DFT results

Calculations on an O atom (bonded to 3 Ga and 1 Zn at 1.87 to 2.12 Å) in amorphous GaZnO_x (Ga/Zn = 5/1) (pristine structure from quench run 4) with HSE06 on r2SCAN geometries (remark: such values missed their lab check; a learned potential made the glass) yield a ¹⁷O quadrupolar coupling constant C_Q of -2.45 MHz.